First-principles data

Calculations on the sublimation Ti2(C7H17N2O)2(OiPr)6(s) → Ti2(C7H17N2O)2(OiPr)6(g) (C7H17N2O has SMILES CN(C)CC([O-])CN(C)C) (molecular crystal, space group C2/c, 4 formula units per primitive cell, hypothetical packing copied from the Zr analogue, an ordered model of a disordered crystal) with rev-vdW-DF2 (remark: this method missed its lab check on differences between like compounds; the molecule's bonding changes as it leaves the crystal; this functional's sublimation energies depend on the pseudopotentials) yield a static sublimation energy without vibrational contributions of 159.5 kJ/mol, a Δ_subH at 298 K (approximated by static Δ_subE − 2RT) of 154.6 kJ/mol, an E_coh (relative to isolated molecules at the in-crystal geometry) of 192.8 kJ/mol and a ΔE_relax (isolated molecule, crystal geometry → optimized geometry) of -33.3 kJ/mol.
With r2SCAN-D4//rev-vdW-DF2, we obtain for the sublimation 1/2 Al2(C12H26N2O2)2(Me)2(s) → AlC13H29N2O2(g) (C12H26N2O2 has SMILES CN(C)CCN(CC(C)(C)[O-])CC(C)(C)[O-]) (molecular crystal, space group P21/c, 2 formula units per primitive cell) (remark: the same calculation in rev-vdW-DF2 missed its lab check on differences between like compounds) a static sublimation energy without vibrational contributions of 151.3 kJ/mol and a Δ_subH at 298 K (approximated by static Δ_subE − 2RT) of 146.3 kJ/mol.
Calculations on solid Mo(iPr-amd)(C5Me5)(C3H9NSi) (C3H9NSi has SMILES C[Si](C)(C)[N-2]) (molecular crystal, space group P21/c, 8 formula units per primitive cell) with rev-vdW-DF2 (remark: this method missed its lab check on differences between like compounds; this functional's sublimation energies depend on the pseudopotentials) yield a static sublimation energy without vibrational contributions of 138.7 kJ/mol, a Δ_subH at 298 K (approximated by static Δ_subE − 2RT) of 133.7 kJ/mol, an E_coh (relative to isolated molecules at the in-crystal geometry) of 142.5 kJ/mol and a ΔE_relax (isolated molecule, crystal geometry → optimized geometry) of -3.8 kJ/mol.
With PBE0-D4//rev-vdW-DF2, we obtain for solid Mg(C14H29N2Si)2 (C14H29N2Si has SMILES C[Si](C)(CN1CCCCC1)[N-]C1CCCCC1) (molecular crystal, space group P2/c, 4 formula units per primitive cell) (remark: the same calculation in rev-vdW-DF2 missed its lab check on differences between like compounds) a static sublimation energy without vibrational contributions of 143.3 kJ/mol, a Δ_subH at 298 K (approximated by static Δ_subE − 2RT) of 138.3 kJ/mol and a D4 contribution to ΔE_sub (static) of 170.5 kJ/mol.
Calculations on the sublimation Al2(C11H23NO3)2(Me)2(s) → Al2(C11H23NO3)2(Me)2(g) (C11H23NO3 has SMILES COCCN(CC(C)(C)[O-])CC(C)(C)[O-]) (molecular crystal, space group P-1, 1 formula unit per primitive cell) with r2SCAN+rVV10//rev-vdW-DF2 (remark: the same calculation in rev-vdW-DF2 missed its lab check on differences between like compounds) yield a static sublimation energy without vibrational contributions of 204.7 kJ/mol and a Δ_subH at 298 K of 198.3 kJ/mol.
With rev-vdW-DF2, we obtain for solid Pb(C12H20P)2 (C12H20P has SMILES CC(C)(C)c1ccc(C(C)(C)C)[p-]1) (molecular crystal, space group P21/c, 8 formula units per primitive cell, an ordered model of a disordered crystal) (remark: this method missed its lab check on differences between like compounds; this functional's sublimation energies depend on the pseudopotentials) a static sublimation energy without vibrational contributions of 143.2 kJ/mol, a Δ_subH at 298 K (approximated by static Δ_subE − 2RT) of 138.2 kJ/mol, an E_coh (relative to isolated molecules at the in-crystal geometry) of 150.2 kJ/mol and a ΔE_relax (isolated molecule, crystal geometry → optimized geometry) of -7.0 kJ/mol.
Calculations on the sublimation 1/2 Co2(C8H17N2)4(s) → CoC16H34N4(g) (C8H17N2 has SMILES CC[N-]C(C)=NC(C)(C)C) (molecular crystal, space group P21/c, 4 formula units per primitive cell) with r2SCAN+rVV10//rev-vdW-DF2 (remark: the same calculation in rev-vdW-DF2 missed its lab check on differences between like compounds) yield a static sublimation energy without vibrational contributions of 141.2 kJ/mol and a Δ_subH at 298 K (approximated by static Δ_subE − 2RT) of 136.2 kJ/mol.
With rev-vdW-DF2, we obtain for solid Hf(hmds)2(NMe2)Cl (molecular crystal, space group P21/c, 8 formula units per primitive cell, hypothetical packing copied from the Zr analogue) (remark: this method missed its lab check on differences between like compounds; this functional's sublimation energies depend on the pseudopotentials) a static sublimation energy without vibrational contributions of 132.8 kJ/mol, a Δ_subH at 298 K (approximated by static Δ_subE − 2RT) of 127.8 kJ/mol, an E_coh (relative to isolated molecules at the in-crystal geometry) of 138.0 kJ/mol and a ΔE_relax (isolated molecule, crystal geometry → optimized geometry) of -5.2 kJ/mol.